Simulation summary

Within PBEsol+D3(BJ), Bi6Cu2SiGeSe14 [P3] (remark: doubtful: it includes the strain energy of another functional's geometry) is found to have an energy of mixing from Bi3CuSiSe7 and Bi3CuGeSe7 in the P63 structure of 0.562 meV/atom.